Calculations on layered perovskite potassium tetrafluoronickelate(II) with r²SCAN+U yield a formation energy relative to the convex hull of 0.0 meV/atom and a ρ of 3.37 g/cm3.